{"compound": "chalcopyrite ZnSnAs2", "system": "(110) face", "method": "r2SCAN", "ionisation energy [eV]": 5.07}
{"compound": "K2LiGaF6", "space_group": "Fm-3m, #225", "system": "(111) face", "method": "r2SCAN", "ionisation energy [eV]": 7.18}
{"compound": "Co4SnS8", "space_group": "F-43m", "system": "(100) surface, no spin", "method": "r2SCAN", "ionisation energy [eV]": 5.66}
{"compound": "Ba(SCN)2", "space_group": "C2/c, #15", "system": "(100) face", "method": "r2SCAN", "ionisation energy [eV]": 6.54}
{"compound": "NaHoCl4", "space_group": "P2/c, #13", "system": "(010) face", "method": "r2SCAN+rVV10", "remark": "4f levels left out", "ionisation energy [eV]": 7.74}
{"compound": "CuAl3As2Se2", "space_group": "P-4m2", "system": "(001) surface", "method": "r2SCAN", "ionisation energy [eV]": 6.00}
{"compound": "SrZn2N2", "space_group": "P-3m1", "system": "(10-11) surface", "method": "r2SCAN", "ionisation energy [eV]": 3.04}
{"compound": "CaAuP", "space_group": "P63/mmc, #194", "system": "(11-24) face", "method": "r2SCAN", "ionisation energy [eV]": 3.68}